DFT results

rev-vdW-DF2 run on α-cristobalite SiO2(101) with 4.9 single silanols per nm², band of the antisymmetric C-H stretch of CH3 bonded to Si (6 modes per cell) at the reacting site before the step O-SiMe3* + SiH2(NEt2)2 → O-SiH2(NEt2)* + SiMe3(NEt2) (earlier: SiMe3(NMe2) binds at O-H and loses NMe2 as HNMe2), 1.6 nm² cell (remark: such values missed their lab check in r2SCAN+rVV10) finished: intensity-weighted band center in the harmonic approximation = 3010 cm⁻¹
r2SCAN on HSE06 geometries run on monoclinic zirconium oxide, point defect Os(Zr), charge 0, spin 1, about C1 symmetry, nucleus: Zr with 7 O at 2.04 to 2.31 Å, 3.41 Å from the atom with the most spin finished: atomic spin population (Voronoi partitioning) = 0.004 electrons
RPBE//rev-vdW-DF2 run on the reaction ZrCl4(g) + 6 Al(CH3)3(g) → ZrAl2(s) + 4 Al(CH3)2Cl(g) + 10 CH3(g) (remark: this method missed its lab check, putting depositions too far uphill) finished: ZPE-uncorrected reaction energy (electronic energies only) = 15.99 eV, ΔG at 200 °C with each gas at 1 bar = 10.72 eV, ΔG at 300 °C with each gas at 1 bar = 9.79 eV, ΔG at 400 °C with each gas at 1 bar = 8.88 eV
r2SCAN+rVV10//rev-vdW-DF2 run on HCOO(ads) on Ru(10-15) precovered with cyclopentadienyl (Cp) groups at 1.8 per nm², 1.69 nm² of surface per periodic cell (remark: the same calculation in rev-vdW-DF2 missed its lab check on clean surfaces; the clean surface's cell may differ in width) finished: ΔΔE_ads vs. clean surface (positive = weaker binding) = -0.16 eV
r2SCAN on r2SCAN+rVV10 geometries run on Si40C44H60 model of a-SiC:H at 42 at% H, reaction Si-H + HBr → Si-Br + H2 of one molecule with one Si-H bond, a single 1.49 Å bond taken as typical, Si under attack has 2 Si–H and 2 Si–C bonds, leaving H is bonded to 1 Si (remark: barely checked against measurements; the glass is a bond-switching model; probably about 0.2 eV too low, to judge by coupled cluster on molecules) finished: transition state energy E_TS (referenced to the free gas and pristine glass) = 1.89 eV, activation barrier ΔE‡ referenced to the molecule's most stable precursor state at the bond = 1.14 eV
LC-ωPBE-D3(BJ)/SMD//B3LYP-D4 run on wet-etch step in which aqueous OH⁻ and N(CH3)4⁺ together break the Si-Ge bond of the SiGe model Si(GeH3)2(OH)-GeH3, associative mechanism, 3 additional explicit waters, preformed etchant complex at 1 mol/L (remark: this method missed its lab check; the change with temperature is unreliable; ωB97M-V's barriers for Ge and SiGe are far above those from measured etch rates) finished: log10(k_Eyring/s⁻¹) per bond at 80 °C with 1 mol/L pre-associated etchant = 3.7
HSE06 on r2SCAN geometries run on InP (indium monophosphide) [No. 216], ordered substitutional alloy with Te occupying 1/8 of the P sites, F-43m In8P7Te cell, zero net charge, [111] tensile loading, transverse and shear stresses relaxed (remark: not checked against measurements; earlier instabilities weren't tested) finished: tensile σ_ideal (estimated at r2SCAN ε_peak) = 9.78 GPa
r2SCAN run on amorphous In-Ga-Zn-O (In:Ga:Zn = 5:1:6), O atom (bonded to 2 In and 1 Zn; 1.50 Å from the defect) at interstitial H (charge +1; as a hydroxyl; nearest metals In at 2.4 Å, Zn at 2.5 Å, In at 2.6 Å, In at 2.7 Å and In at 3.0 Å) (remark: not checked against measurements; a learned potential made the glass; without the cell's charged background, about 0.2 eV higher per unit of positive charge; with the core hole its sign may differ) finished: initial-state ΔBE(O 1s) vs. the O mean in the defect-free film = -0.22 eV, initial-state O 1s core-level shift (CLS) from the same atom's binding energy in the pristine structure = 0.24 eV
PBEsol run on Ru diffusion along the bcc Mo Σ3[1-10](112) STGB (remark: the same calculation in r2SCAN missed its lab check) finished: total activation energy for diffusion along [1-10] = 3.81 eV, total activation energy for diffusion along [11-1] = 3.85 eV, activation energy in the easiest direction minus the bulk value = 0.05 eV, difference between grain-boundary and bulk activation energies plus segregation energy (lowest-barrier direction) = -0.37 eV
r2SCAN run on amorphous In-Zn mixed oxide with a molar In-to-Zn ratio of 1:1, In atom (bonded to 6 O at 2.09 to 2.31 Å), sample 7, generated by quenching, no defect introduced (remark: such values missed their lab check, which had only other elements; a learned potential made the glass) finished: indium-115 quadrupolar coupling C_Q = 134 MHz, EFG asymmetry parameter η = 0.47
DD-PBE0 on HSE06 geometries run on ZrSiO4 [I41/amd], La on Zr's site next to Y on Zr's site, charge 0, spin 1, about C1 symmetry, nucleus: Si with 4 O at 1.60 to 1.62 Å, 6.5 Å from the atom with the most spin (remark: the defect's images may have set the spin's place) finished: atomic spin population (Voronoi partitioning) = -0.019 electrons
PBEsol at r2SCAN's lattice run on zinc-blende aluminium arsenide, nearest-neighbor C(As)–O(As) pair, charge 0, Cs symmetry, local vibrational mode: the 2nd highest of 12 found about its light atoms (remark: further local modes may be missing) finished: harmonic vibrational frequency (64-site supercell, single k-point) = 608 cm⁻¹
HSE06-D3(BJ)//r2SCAN+rVV10 run on clean AlN(10-10), neutral Ca atom on Al's site, 1.23 nm² cell (remark: r2SCAN+rVV10 missed its lab check; includes a rearrangement of the surface) finished: energy change on moving the atom from the sixth layer to the top layer = -3.91 eV, subsurface segregation energy from layer 6 to layer 2, negative if favored = -0.73 eV, E(layer 3) − E(layer 6) = -0.80 eV, ΔE_seg (L6 → L4), <0 favourable = -0.75 eV
r2SCAN+rVV10 run on non-defective Si–O bond near the interface of HfO2/SiO2 on strained Si0.75Ge0.25(001) (lattice-matched to Si), 1.7 Å into the amorphous SiO2 from interface 1, the upper (001) face of Si0.75Ge0.25 against SiO2, total charge 0, reaction: among the atoms of Si-O + H2, a step that breaks Hf-H and H-H and forms O-H and Si-H (remark: one path at one site in one model; not checked against measurements) finished: energy difference between final and initial states, E_f − E_i = 2.01 eV
HSE06 run on near-interface V_Ga for SiO2 on polar-face Al0.25Ga0.75N, distance into Al0.25Ga0.75N from interface 1 of 5.8 Å, interface 1 being the metal-polar (0001) face of Al0.25Ga0.75N against SiO2, neighbours 4 N (remark: one site in one model; the defect moves or rebonds away from this site) finished: total spin moment in charge state +4 = 1 μ_B, shortest N-N distance across the vacancy in charge state +4 = 1.26 Å, largest local magnetic moment by Hirshfeld analysis, on N, charge state +4 = 0.76 μ_B
r2SCAN+rVV10 run on initially bare (100) surface of MgO after replacing 5.7 O per nm² with 2 Br each, simulation cell with a 1.41 nm² cross-section parallel to the surface (remark: a rebuilt layer, which a real surface needn't reach) finished: number of cleaved back bonds in the supercell = 7
rev-vdW-DF2 run on MoCl5 adsorbed on Si-terminated Mo3Si(110) precovered with 5.9 CH3 per nm², 1.35 nm² cell (remark: the layer rearranges into a higher form than its reference, and a lower one may exist) finished: adsorbate net charge from Bader charge analysis = -1.42 e, ΔΦ (after minus before adsorption) = 0.91 eV, wavenumber of the stiffest harmonic adsorbate mode = 361 cm⁻¹
B3LYP-D4/C-PCM run on second transition state in the aqueous cleavage of the Si-H bond of Si(SiH3)F2-H (a cluster model of silicon) by HF2⁻ with NH4⁺, 3 further explicit waters, etchant at 1 mol/L, its parts already together, associative path; at this point: Si-F forms and H transfer finished: silicon–hydrogen separation along the bond to the leaving group = 1.483 Å, magnitude of the imaginary wavenumber = 154 cm⁻¹, d(Si–F) of the forming bond = 2.216 Å, angle between the forming bond and the leaving-group bond = 80 deg
r2SCAN+rVV10 on rescaled r2SCAN geometries run on cubic Nb (columbium) [No. 229], vacancy-trapped chlorine, Cl neighboring 5 Nb, incl. vacancy formation, μ_Cl from Cl2(g) (remark: not checked against measurements) finished: solution energy without ZPE correction = 0.78 eV, solution energy including r2SCAN zero-point energy = 0.80 eV
r2SCAN run on cubic RuSi (ruthenium monosilicide) [No. 221], Re diffusing by the vacancy mechanism, substitutional on the Si site, paired with V_Si (remark: not checked against measurements; activation energies built on it missed their lab check) finished: E_m (3D) = 2.49 eV, maximum saddle-point energy of the dopant-moving jumps, with the lowest dopant–vacancy pair as zero = 2.49 eV
rev-vdW-DF2 run on Si-terminated HfSi(210) slab with SiH3SiH2SiH2 adsorbed (bulk axes b < c < a) (remark: this method missed its lab check; an adsorbate has partly split) finished: ΔE_form (ref. SiH4(g) and H2(g)) = -2.40 eV
ωB97X-D3(BJ) run on BHBr2 + H2 → BH2Br + HBr (gas-phase protonolysis) finished: S(products) − S(reactants) at 298 K and 1 bar = 22.8 J/(mol K), zero-point energy correction to the reaction enthalpy = 7.4 kJ/mol
r2SCAN with half a core hole run on amorphous In-Ga-Zn-O (In:Ga:Zn = 1:3:2), O atom (of those within 4 Å) whose 1s level changes most at an O vacancy (charge 0) (remark: such values missed their lab check; a learned potential made the glass; some sites include a lasting rearrangement of the glass) finished: average defect-induced shift in the absorption onset of the O K edge, same atom with and without the defect, for the 4 absorbing sites bonded to 1 In, 2 Ga and 1 Zn = -0.66 eV, average defect-induced shift in the absorption onset of the O K edge, same atom with and without the defect, for the 3 absorbing sites bonded to 1 In, 1 Ga and 1 Zn = -0.07 eV, first-moment (centroid) shift ΔE of the O K-edge absorption versus the same atom in the defect-free host, mean for 32 sites = -0.04 eV, defect-induced shift of the O K-edge XAS centroid for the same atom (lowest of 32 sites) = -0.63 eV, O K-edge absorption centroid shift relative to the same atom without the defect, maximum over 32 sites = 0.47 eV
r2SCAN + defect scattering theory run on orthorhombic RhSi (rhodium monosilicide) [No. 62], rearranged defect that started as C on the Rh site (remark: not checked against measurements; only the initial slope, as a whole at.% may add far less; a host atom left its site as it relaxed) finished: orientationally averaged specific residual resistivity (dilute limit) = 279 μΩ cm per at.%, Δρ_0,a/c in the dilute limit = 604 μΩ cm per at.%, dilute-limit defect resistivity per at.% for current along b = 62.6 μΩ cm per at.%, c-axis residual resistivity per atomic percent in the dilute limit = 171 μΩ cm per at.%